Calculated properties

monoclinic RbKPdBr$_3$Cl (Pm) | PBEsol (remark: doubtful) | mean electronic relative permittivity 3.061 | long-wavelength refractive index (mean over directions) 1.750
cubic BaSrMgMoO$_6$ (F-43m), at 15 GPa | r²SCAN | mean electronic relative permittivity 4.582 | long-wavelength refractive index (mean over directions) 2.140 | birefringence (extraordinary less ordinary index) 0.000
monoclinic Sc$_2$SnSe$_4$ (C2/m) | r²SCAN (remark: doubtful) | mean electronic relative permittivity 9.976 | long-wavelength refractive index (mean over directions) 3.159
tetragonal Cs$_3$RbPd$_2$H$_8$ (P-4) | r²SCAN | mean electronic relative permittivity 2.769 | long-wavelength refractive index (mean over directions) 1.664 | birefringence (extraordinary less ordinary index) 0.017
monoclinic SrPdO$_3$ (C2/m), +2% biaxial strain in the (010) plane, other dimensions held | r²SCAN+D3(BJ) | mean electronic relative permittivity 5.455 | long-wavelength refractive index (mean over directions) 2.336
triclinic RbLi₂BiBr₃Cl₃ (P1) | r²SCAN+D4 | mean electronic relative permittivity 2.927 | long-wavelength refractive index (mean over directions) 1.711
PbZn4SeTe4 (R3m) | PBEsol (remark: doubtful) | mean electronic relative permittivity 9.768 | long-wavelength refractive index (mean over directions) 3.125
tetragonal niobium oxide phosphate (P4/nmm) | AK13 | mean electronic relative permittivity 3.738 | long-wavelength refractive index (mean over directions) 1.933 | birefringence (extraordinary less ordinary index) -0.060
rhombohedral Ba$_2$LiO$_2$Br (R-3m) | AM05 | mean electronic relative permittivity 3.354 | long-wavelength refractive index (mean over directions) 1.831 | birefringence (extraordinary less ordinary index) -0.144
tetragonal ordered Rb$_{1.5}$K$_{0.5}$Po (P-4m2) | PBEsol | mean electronic relative permittivity 3.900 | long-wavelength refractive index (mean over directions) 1.975
trigonal HfTiSnO$_6$ (P312) | PBEsol | mean electronic relative permittivity 5.630 | long-wavelength refractive index (mean over directions) 2.373 | birefringence (extraordinary less ordinary index) -0.223
MgZnSeS (Cc) | PBEsol | mean electronic relative permittivity 5.464 | long-wavelength refractive index (mean over directions) 2.337
Li2Po (Fm-3m) | PBEsol | mean electronic relative permittivity 5.944 | long-wavelength refractive index (mean over directions) 2.438 | birefringence (extraordinary less ordinary index) 0.000
rhombohedral NaLi$_2$WO$_3$F$_3$ (R3) | AK13 | mean electronic relative permittivity 2.436 | long-wavelength refractive index (mean over directions) 1.561 | birefringence (extraordinary less ordinary index) -0.105
hexagonal Al$_5$C$_3$N (P6$_3$mc), +3% biaxial strain in the (10-10) plane | r²SCAN+D3(BJ)-ATM | mean electronic relative permittivity 6.658 | long-wavelength refractive index (mean over directions) 2.580
rhombohedral PbB$_2$HfSe$_6$ (R-3) | PBEsol (remark: doubtful) | mean electronic relative permittivity 11.10 | long-wavelength refractive index (mean over directions) 3.331